| Compound | Case | Functional | Remark | Initial-state contribution to the Zr 3d core-level shift relative to the same atom without the defect [eV] | Final-state contribution to the Zr 3d core-level shift relative to the same atom without the defect [eV] |
|---|---|---|---|---|---|
| Hf₀.₅Zr₀.₅O₂ (orthorhombic, (100) orientation) on SiO₂ (amorphous) | Zr atom (bonded to 1 H at 2.02 Å and 6 O at 2.15 to 2.33 Å; bonded to the added H; 1.5 Å into the orthorhombic Hf0.5Zr0.5O2 from the interface) at an O vacancy with added H (charge 0; spin moment 1 μB; 0.7 Å into the orthorhombic Hf0.5Zr0.5O2 from the interface) in a stack | PBEsol ΔSCF on HSE06 geometries | atoms' shifts narrowly missed their lab check; one small model of the interface; the alloy is an ordered stand-in | -0.19 | -0.85 |